{"compound": "BrGa2ITe2", "space_group": "Cm", "system": "Vac(Br)^0 defect, 36-atom cell", "method": "PBEsol+D3(BJ)", "theoretical widest gap near the Fermi level [eV]": 0.417, "theoretical gap between filled and empty levels [eV]": 0.417}
{"compound": "monoclinic O4WZn", "system": "H(O) defect (3-fold site), 1 in 16", "method": "HISS", "theoretical widest gap near the Fermi level [eV]": 2.851, "theoretical gap between filled and empty levels [eV]": 2.265, "net spin moment of the cell [μB]": 1, "largest spin moment on one atom [μB]": 0.431}
{"compound": "kesterite-type Cu2S4SnZn", "system": "O(S) defect, 1 in 16", "method": "PBEsol0", "theoretical widest gap near the Fermi level [eV]": 2.061, "theoretical gap between filled and empty levels [eV]": 2.061}
{"compound": "yttrium scandium indium nitride Y3Sc2InN6", "space_group": "P-3m1", "system": "Vac(Y)^0 defect (site 1 of 2), 48-atom cell", "method": "OFR2", "remark": "doubtful: the moment doesn't fit the electron count, so bands are partly filled on this k-mesh", "theoretical widest gap near the Fermi level [eV]": 0.747, "theoretical gap between filled and empty levels [eV]": 0.000}